First-principles data

H-covered Ge(001)-2×1, strained by +1.5% in its plane, reaction H* + H* → H2(g) (recombinative desorption) at neighbouring atoms of two dimers in one row (Ge-H and Ge-H), 2.64 nm² cell
functional: r2SCAN+rVV10
zero-point vibrational energy correction to the barrier height: -0.10 eV
zero-point vibrational contribution to the energy of reaction to the separated products: -0.13 eV

amorphous Si3N4 with 4.3 NH2 and 4.3 NH per nm², etch step (*N)SiF3 + HCl(g) → *NH + SiClF3(g) (HCl breaking the last Si-N back bond; once the site has reacted with 2 HF), at the Si that starts bonded to F at 1.58, F at 1.58, F at 1.58 and N at 1.67 Å, whose 1.67 Å bond breaks, 1.16 nm² cell
functional: r2SCAN+rVV10
remark: one patch of a glass that a learned potential made; one site of one small amorphous model; the surface is metastable, as it has a lower form
zero-point energy correction to the barrier relative to the adsorbed reactant: 0.10 eV
ZPE(TS) − ZPE(separated reactants): 0.15 eV
ZPE correction to the reactant adsorption energy: 0.04 eV